Task: estimate the DFT-r2SCAN result for Sc on Hf's site next to Si on Hf's site in HfZrO4 (space group Pc) (polar orthorhombic phase, Hf and Zr in alternate (001) planes, charge -1).
Answer: Bader partial charge q on one zirconium atom lying 2.8 Å from the defect center 2.66 e, Bader partial charge q on one oxygen atom lying 3.1 Å from the defect center -1.34 e, Bader partial charge q on one oxygen atom lying 3.2 Å from the defect center -1.30 e, O QTAIM charge (single atom, 3.5 Å from the defect centre, lower-valued of 2 site types there) -1.51 e, Bader charge of one O atom 3.5 Å from the defect center (higher value of the 2 types at that distance) -1.31 e and O QTAIM charge (single atom, 3.7 Å from the defect centre, lower-valued of 2 site types there) -1.33 e

Q: What does r2SCAN on r2SCAN+rVV10 geometries give for a Zr atom (in C4H12N2Zr; bonded to 2 N, and to 4 O of the surface) of the adsorbed product of the step O-H* + O-Zr(NMe2)3* → (O)2Zr(NMe2)2* + HNMe2 (earlier: Zr(NMe2)4 binds at O-H and loses NMe2 as HNMe2) on hydroxylated monoclinic ZrO$_2$($\bar{1}$11) surface (4.5 bridging OH/nm²) (adsorbed at a surface density of 0.75 × 10¹⁴ per cm²) (remark: the product may have lower forms)?
A: The ground-state Bader charge of Zr is 2.46 e, the final-state partial charge on Zr from Bader analysis, including the charge of the core hole is 2.43 e and the ΔN$_{Bader}$ of the adsorbate (core-hole state minus ground state, overestimates charge transfer) is 0.54.